{"compound": "monoclinic C16H12N2O5Zn", "space_group": "P2_1", "method": "HSE06 hybrid DFT", "computed smallest valence-to-conduction band separation at the same k-point [eV]": 3.63, "computed band-gap energy (incl. SOC) [eV]": 3.63}